DFT results

When Br incorporated on the Te sublattice (next to 3 Ba, 2 Ca and 1 Sr) in CaSrBa2Te4 (space group P2/m) (substitution level 1/16) is calculated with r2SCAN+rVV10, the substitution energy E_sub is -0.06 eV.